Simulation summary

- amorphous Si2N2O (1.7 NH2/nm², 3.4 OH/nm², 3.4 NH/nm²), reaction PH2(tBu) → C4H10P* + H* (by P-H scission, with the H going to the surface's N or O, opening one of the surface's Si-N bonds; PH2(tBu) = (tert-butyl)phosphine), A = 1.18 nm² per cell: rev-vdW-DF2//r²SCAN+rVV10 (remark: not checked against measurements; its edge-sharing tetrahedra may be unusually reactive; one patch of a glass that a learned potential made; the slab has a lower form) ΔE_rxn (separated reactants → adsorbed products, surface annealed) -0.34 eV